Computed values

Compound  Space group  Case  Theory  Remark  Result
cubic cesium potassium rubidium telluride Cs4K3RbTe4  P-43m  -  r²SCAN  -  electron band mass 0.33 m_e
orthorhombic intermetallic BaPdZn2In  Imm2  at 2 GPa  r²SCAN  without LO-TO splitting  top zone-centre optical mode 182 cm^-1
cubic Sr3PBr3  Pm-3m  -  GGA-PBEsol  -  bulk modulus B_0 34 GPa
cubic chromium copper telluride CrCu3Te4  P-43m  -  optB88-vdW  doubtful: it includes the strain energy of another functional's geometry  formation energy from the elements -0.07 eV/atom
cubic intermetallic Ga7Al  Fm-3m  -  PET-MAD-S 1.6 (machine-learned potential)  -  VRH shear modulus G 2.72 GPa; Young's modulus E in the Hill approximation 8.03 GPa; elastic stiffness coefficient c11 54.40 GPa; elastic stiffness coefficient c12 52.12 GPa; elastic stiffness coefficient c44 4.81 GPa; VRH Poisson's ratio 0.475
rhombohedral In4AsSb3  R3m  -  r²SCAN  -  formation energy from the elements -0.26 eV/atom
tetragonal intermetallic MgMoPt6  P4/mmm  -  GGA-PBEsol  -  theoretical electronic band gap 0.00 eV
dhcp Pd  P63/mmc  -  HSE  without LO-TO splitting  top zone-centre optical mode 222 cm^-1
Li2LuBiTe4  P2/m  -  HSE  -  theoretical electronic band gap 1.78 eV
orthorhombic Sr4N2Se  Cmcm  -  GW (G0W0 from r2SCAN)  -  theoretical electronic band gap 0.86 eV
rhombohedral GaAl4AsSb4  R3m  (0001) biaxial strain, ε = +1.5%  optB86b-vdW  doubtful: the gap is so narrow that the bands may be crossed or inverted  theoretical minimum direct energy gap 0.090 eV
MgZnGe2O6  C2/c  -  r2SCAN+D3(BJ)  -  relative permittivity ε_r (electronic contribution, averaged over directions) 3.435; zero-frequency electronic refractive index (directional average) 1.853
MgBeSi2As4  I-4  -  PBEsol+D3  -  volume per atom 20.7 Å³/atom
rhombohedral CsRbK2ZnSb2  R3m  -  GGA-PBEsol  -  m_h* (harmonic average over directions) 1.284 m_e; VRH shear modulus G 3.98 GPa; Young's modulus E in the Hill approximation 10.79 GPa; elastic stiffness coefficient c11 20.52 GPa; elastic stiffness coefficient c12 7.39 GPa
tetragonal Si5C3Ge2  I-4m2  (001) biaxial strain, ε = +1.6%  r²SCAN  -  lowest zone-center optical phonon frequency (negative if imaginary) 89.29 cm^-1
Au2AgZn  P4/mmm  at 6 GPa  r²SCAN  without LO-TO splitting  top zone-centre optical mode 186 cm^-1